Formula & Space group & Case & Functional & Remark & Result & experiment \\
\hline
Fe3Pt2Pd2Ni3 & #99 & Ag on the Pt site (Ag_Pt) (next to 8 Ni and 4 Pt), 25% Ag-doped & r2SCAN & - & density of states within about 0.4 eV of the Fermi level 0.812 states/eV per atom; spin polarisation near the Fermi level -63.80 %; net spin moment of the cell 24.99 μB; largest spin moment on one atom 3.193 μB & - \\
Y4N2STe2(010) slab & #12 & film thickness 7.9 Å & HSE06 & - & calculated smallest direct gap 2.276 eV & - \\
In4Ga3N7 & #8 & Hg on the In site (Hg_In) (site 3 of 4), 1/12 substitution & HSE06 & - & calculated widest gap near the Fermi level 0.542 eV; calculated gap between filled and empty levels 0.000 eV & - \\
VWN2 & P3m1 & Ni substituting for V (site 3 of 3), 1 in 12 & PBEsol & - & substitution energy 3.41 eV & - \\
Y2Pt4InGa & P-3m1 & (10-10) surface, 11.5 Å film & HSE06 & - & calculated band gap 0.00 eV & - \\
B19 VPt(001) slab & - & film thickness 14.2 Å & PBEsol & - & density of states within about 0.2 eV of the Fermi level 1.149 states/eV per atom & - \\
WNi6Ga & #123 & neutral W monovacancy (V_W), cell size N_atoms = 32 & MS0 & - & density of states within about 0.4 eV of the Fermi level 0.687 states/eV per atom & - \\
SrAg2Te2 & #164 & - & PET-OMat-S (machine-learned potential) & doubtful: the cell is unstable against strain in DFT & elastic constant C11 64.60 GPa; elastic constant C12 33.67 GPa; elastic constant C13 28.22 GPa; elastic constant C33 62.38 GPa; elastic constant C44 -9.68 GPa & - \\
L12 FePt3 & - & Si on the Fe site (Si_Fe), 1/8 substitution & WC & not the ground state & density of states within about 0.4 eV of the Fermi level 1.039 states/eV per atom; spin polarisation near the Fermi level -34.70 %; net spin moment of the cell 29.59 μB; largest spin moment on one atom 3.228 μB & - \\
Y3GaSi3 & #44 & neutral Si monovacancy (V_Si) (7-fold site), 35-site supercell, all Δμ = 0 relative to the elemental phases & PET-OMAD-S (machine-learned potential) & - & defect formation energy 1.86 eV & - \\
Pd5Bi2 & #2 & neutral Pd monovacancy (V_Pd) (site 3 of 4), cell size N_atoms = 28 & r2SCAN & - & density of states within about 0.4 eV of the Fermi level 0.462 states/eV per atom & - \\
Cr2MnZnF8(100) slab & #12 & film thickness 6.8 Å & HISS & not the ground state & electron affinity 2.27 eV & - \\
HfZrTaS6 & #8 & - & TASK & - & density of states within about 0.2 eV of the Fermi level 0.283 states/eV per atom & - \\
MoVS3Se & Pm & - & r2SCAN+D3(BJ)-ATM & - & energy of formation -0.97 eV/atom & - \\
ordered In0.5Ga0.5P & #166 & - & HSE06 & - & calculated band gap 0.60 eV & In0.5Ga0.5P (alloy, F-43m): band gap 1.9 eV (298 K, direct, random alloy (disordered Ga/In)) \\
Be8PO7 & Cc & middle pair & r2SCAN & - & net spin moment of the cell 2 μB; largest spin moment on one atom 0.324 μB & - \\
PtAu2Zn & #123 & Ni on the Au site (Ni_Au), 1/16 substitution & AM05 & - & density of states within about 0.4 eV of the Fermi level 0.262 states/eV per atom & - \\
Fe2MnGeN & I4/mcm & - & PBEsol & - & energy of formation -0.32 eV/atom & - \\
Hf2InTe4 & P2/m & Ta substituting for Hf (site 1 of 2), 1 in 8 & PBEsol & - & density of states within about 0.4 eV of the Fermi level 0.405 states/eV per atom & - \\
HfPt2O6(10-10) slab & #162 & film thickness 13.5 Å & HISS & doubtful: it includes the strain energy of another functional's geometry & surface energy 3.04 J/m2 & - \\
Hf5Co4Zn & P4/mmm & - & PBEsol & - & net moment 0.23 μB/atom & - \\
LaRuIn4(001) slab & #51 & film thickness 22.2 Å & PBEsol & - & surface energy 1.03 J/m2 & - \\
Zr3Ti3NiSb2 & P31m & V substituting for Ti, 1 in 9 & r2SCAN+SOC & doubtful: it includes the strain energy of another functional's geometry & substitution energy 0.65 eV & - \\
ordered GaP0.75Sb0.25(010) slab & #8 & film thickness 5.9 Å & HSE06 & - & surface energy 0.73 J/m2 & - \\